{"formula": "hydroxylated MgO(111), with 13.1 bridging OH per nm²", "case": "band of the bend of OH bonded to three Mg (the higher in wavenumber of 2 such; 4 modes per cell) at the reacting site after the step O-H* + HfCl4 → O-HfCl3* + HCl, 0.9 nm² surface cell", "xc": "r2SCAN+rVV10", "remark": "the product may have lower forms", "share of the named motion in the band [%]": 79}
{"formula": "reaction Zr(CH3)Cp2Cl* + H* → ZrCp2Cl* + CH4* on Al-terminated D023-ZrAl3(110)", "xc": "r2SCAN+rVV10//rev-vdW-DF2", "remark": "this method puts whole depositions too far uphill", "reaction energy (each species adsorbed separately) [eV]": -0.66}
{"formula": "CO adsorbed on CO-covered Rh(211) (initial coverage 9.4 per nm²)", "case": "supercell area of 1.07 nm²", "xc": "rev-vdW-DF2", "remark": "this method missed its lab check on clean surfaces", "adsorption energy (negative if bound) [eV]": -1.58, "change in adsorption energy from the clean surface (positive if weaker) [eV]": 0.59}
{"formula": "Si-doped Σ13 (510)[001] symmetric tilt grain boundary of bcc W", "case": "at interstitial sites, 1.3 atoms nm⁻² of solute", "xc": "PBEsol+SOC + Landauer transport", "remark": "the same calculation in r2SCAN missed its lab check on pure metals' clean boundaries; may not be converged", "specific resistance added to the clean boundary's [fΩ m²]": 0.010, "specific resistance [fΩ m²]": 0.952, "mean electron reflection probability [%]": 43.6, "Landauer conductance per area [×10¹⁵ S/m²]": 0.4583}
{"formula": "OH-terminated amorphous InGaZnO4 (6.9 OH nm⁻²)", "case": "band of the symmetric C-H stretch of CH3 bonded to Al (2 modes per cell) at the reacting site after the step O-H* + AlMe3 → O-AlMe2* + CH4, 1.2 nm² surface cell", "xc": "rev-vdW-DF2", "remark": "not checked against measurements; one small patch, and a learned potential made the glass; the product may have lower forms", "infrared intensity (per cell, field normal to the surface) [km/mol]": 4.5}
{"formula": "gallium zinc oxide (amorphous, 2 Ga per 1 Zn)", "case": "Ga atom (bonded to 4 O; 3.98 Å from the defect) at interstitial H (charge +1; as a hydroxyl; nearest metals Ga at 2.4 Å, Zn at 2.5 Å, Ga at 2.5 Å, Ga at 2.6 Å and Zn at 3.3 Å)", "xc": "r2SCAN", "remark": "such values missed their lab check; a learned potential made the glass", "quadrupole coupling C_Q of ⁷¹Ga [MHz]": -14.9, "field-gradient asymmetry η": 0.63}
{"formula": "vanadium in place of an tantalum atom in amorphous TaC", "case": "avg. over sites", "xc": "RPBE on r2SCAN geometries", "remark": "not checked against measurements; a learned potential made the glass; sites were chosen for an easy hop of the host's atom", "barrier to hop into a neighbouring Ta vacancy [eV]": 1.04}
{"formula": "reaction RuF5* + AlH2* → RuF4* + AlH2F* on the Al/Ru-terminated RuAl(110) surface", "xc": "rev-vdW-DF2", "remark": "the saddle has no imaginary mode on a rigid slab", "Ru-F distance in the transition state (breaking bond) [Å]": 2.21, "F-Al distance in the transition state (forming bond) [Å]": 2.53, "net Bader charge on the adsorbate in the transition state [e]": -1.48}
{"formula": "cleavage of SiHCl3* into SiHCl2* + Cl* on a NbSi2(10-12) slab terminated by Si and pre-covered by 7.8 CH3 per nm²", "case": "supercell area of 1.53 nm²", "xc": "RPBE//rev-vdW-DF2", "remark": "the surface itself rearranges; the barrier may be too high, as the path starts above the reactants' lowest state; the layer rearranges into a higher form than its reference, and a lower one may exist; may include a further rebuilding of the surface; the barrier may be too low, as DFT didn't follow the whole path", "reverse activation barrier from the separately adsorbed products [eV]": 2.23}
{"formula": "a 6-atom Cu cluster on TiN(111), with a full layer of NH in the places of the next N", "case": "lowest flat-lying form", "xc": "r2SCAN+rVV10", "remark": "the flat form may be barely stable, or a saddle; an idealized termination", "shortest Cu-Cu distance within the cluster [Å]": 2.31, "shortest distance to a surface N atom [Å]": 1.99, "net Bader charge on the cluster [e]": 1.98, "net Hirshfeld spin moment on the cluster [μB]": 0.0, "adhesion energy against the free cluster frozen in this shape (positive if bound) [eV]": 3.08}
{"formula": "rutile tin dioxide", "sg": "No. 136", "case": "Pd substituting for Sn (PdSn), charge +1, spin 1/2, about C2v symmetry, nucleus: Sn with 6 O at 2.05 to 2.10 Å, 5.49 Å from the atom with the most spin, mean of 2 alike", "xc": "PBEsol on HSE06 geometries", "net spin on the atom (in its Voronoi cell) [electrons]": -0.001}
{"formula": "β-silicon nitride", "case": "Hg substituting for Si (HgSi), charge -3, spin 1/2, about Cs symmetry, nucleus: N with 3 Si at 1.74 to 1.75 Å, 3.33 Å from the atom with the most spin, mean of 2 alike", "xc": "DD-PBE0 on HSE06 geometries", "remark": "this charge is never the stable one", "isotropic ¹⁴N hyperfine coupling a [MHz]": 3.54, "axial ¹⁴N hyperfine coupling b (A∥ = a + 2b) [MHz]": 0.95, "quadrupole coupling eQVzz/h of ¹⁴N [MHz]": -2.45, "net spin on the atom (in its Voronoi cell) [electrons]": 0.029}
{"formula": "rhombohedral perovskite lanthanum aluminate", "case": "N substituting for O adjacent to Si substituting for Al (NO–SiAl), q = +4, point group C1", "xc": "r2SCAN", "mean distance from Si to 3 O neighbours (for the defect's Si) [Å]": 1.602, "mean distance from N to 2 O neighbours (for the defect's N) [Å]": 1.458, "net spin moment [μB]": 0}
{"formula": "fragmentation of adsorbed AlH(CH3)2Cl into AlH(CH3)Cl and CH3 adspecies on Al-terminated Ni2Al3(10-11)", "xc": "r2SCAN+rVV10//rev-vdW-DF2", "remark": "this method puts whole depositions too far uphill", "reaction energy (each species adsorbed separately) [eV]": -0.52}
{"formula": "gaseous Ta(CH2SiMe3)Cl4⁻", "case": "doublet, anion of: tetrachloro(trimethylsilylmethyl)tantalum", "xc": "ωB97X-D3(BJ)", "Ta-C distance (center to ligand) [Å]": 2.128, "shortest Ta-Cl distance (center to ligand) [Å]": 2.348, "longest Ta-Cl distance (center to ligand) [Å]": 2.417, "smallest C-Ta-Cl angle [degrees]": 90, "largest C-Ta-Cl angle [degrees]": 117, "smallest Cl-Ta-Cl angle [degrees]": 90}
{"formula": "one Se atom on free-standing monolayer h-BN with a 21.8° tilt grain boundary of pentagons and heptagons containing N–N bonds", "case": "relaxed defect has inequivalent sides, one taken as the top", "xc": "HSE06-D3(BJ) on r2SCAN+rVV10 geometries", "remark": "r2SCAN+rVV10 missed the one such barrier measured; bonds of the sheet break open; the atom probably desorbs more easily than it passes; partly strain, at r2SCAN+rVV10's lattice constant", "barrier to pass through the sheet from where it lands (from above) [eV]": 4.26, "barrier to pass through the sheet from where it lands (from below) [eV]": 4.25}